Calculated properties

Crystal, Symmetry, Method, Highest zone-centre vibration of the computed cell [cm⁻¹], Energy of mixing from Mg2Sb2O7 and Zn2Sb2O7 in the C2/m structure [meV/atom]
monoclinic MgO7Sb2Zn, C2, r²SCAN+D3(BJ)-ATM, 945.6, 1.892